Simulation summary

Formula & Space group & System & Theory & Remark & Result \\
\hline
LiNbO3-type LiTaO$_{3}$ & - & H interstitial ($\mathrm{H_{i}}$) & DD-RSH-CAM & - & trap level E$_{t}$ − E$_{v}$ (+/−) 5.53 eV; trap depth E$_{c}$ − E$_{t}$ (+/−) 1.16 eV \\
beta-Ga$_{2}$O$_{3}$ & - & Hf–Cl complex ($\mathrm{Hf_{Ga}}$–$\mathrm{Cl_{O}}$) & DFT-r2SCAN & the host may rearrange around Cl_O–Hf_Ga(0); at or just beyond a band edge in HSE06 & trap level E$_{t}$ − E$_{v}$ (2+/0) 3.52 eV \\
Y$_{3}$InO$_{6}$ & R-3, no. 148 & H interstitial ($\mathrm{H_{i}}$), Δμ at the growth limit of lowest defect ΔH$_{f}$ & r2SCAN with HSE06 band edges & - & ΔH$_{f}$ (E$_{F}$ = E$_{VBM}$ + E$_{g}$/2) 0.89 eV \\
alpha-quartz SiO$_{2}$ & - & H–C complex ($\mathrm{H_{i}}$–$\mathrm{C_{Si}}$) & DFT-HSE06 & - & association energy (> 0 is attractive) for Fermi level at the valence band maximum 0.38 eV; association energy (> 0 is attractive) for Fermi level in the middle of the gap 1.18 eV; association energy (> 0 is attractive) for neutral pair from neutral constituents 1.68 eV \\
YScN$_{2}$ & P4/mmm, no. 123 & (001) facet, YN termination above ScN and, on the other side, ScN termination above YN & DFT-r2SCAN & - & γ$_{avg}$ 1.19 J m-2; mean direction-averaged surface stress (tensile positive) 2.7 N/m \\
V2P5O16 & P2/c & (001) surface, ending in O over PO & DFT-r2SCAN & - & outward relaxation of surface O atoms relative to the slab center 0.12 angstrom \\
ZnO & P63mc & Br migration by the interstitial mechanism, wurtzite, charge -1 & DFT-HSE06 & - & migration energy (E$_{m}$) for three-dimensional transport 0.93 eV \\
PbSn$_{3}$Te$_{4}$ & Cmmm, no. 65 & (110) facet, half a layer of PbSn termination above 2 Te, from the bulk band edges & DFT-HSE06 & - & VBM depth below vacuum 3.60 eV \\